Simulation summary

formula	space group	functional	result
Sr2CeCrO6	P21/c	r2SCAN+U	mean atomic volume 13.6 Å3/atom
ThCr2Si2-type BaRh$_{2}$As$_{2}$	-	r²SCAN	4p-projected electron count per As site in the occupied bands 3.8; arsenic 4p band centre (filled states only, Fermi level at zero) -4.22 eV